First-principles data

At the hybrid DFT (HSE06) level, Mg2SnSiAs4 (space group I-4) shows a theoretical bandgap energy of 1.83 eV.

At the r²SCAN+D4 level, an atomically thin sheet of Li2SeI6 (space group R-3) (number of layers: 3) shows a theoretical bandgap energy of 1.99 eV.